First-principles data

Calculations on CsVCl3 (P63/mmc) with r2SCAN+U+rVV10 yield an electric field gradient Vzz at Cs of 3.14 ×10²¹ V/m², an asymmetry parameter η of the Cs EFG tensor of 0.00, a Cs quadrupolar coupling magnitude of 0.260 MHz, a frequency of the uppermost Cs NQR line of 0.056 MHz, an electric field gradient Vzz at V of -0.29 ×10²¹ V/m² and an asymmetry parameter η of the V EFG tensor of 0.00.
Calculations on RbMg(CO3)2 (C2/c) with r²SCAN yield an electric field gradient Vzz at Rb of 4.91 ×10²¹ V/m², an asymmetry parameter η of the Rb EFG tensor of 0.22, a Rb quadrupolar coupling magnitude of 15.9 MHz, a frequency of the uppermost Rb NQR line of 8.00 MHz, an electric field gradient Vzz at Mg of -1.12 ×10²¹ V/m² and an asymmetry parameter η of the Mg EFG tensor of 0.21.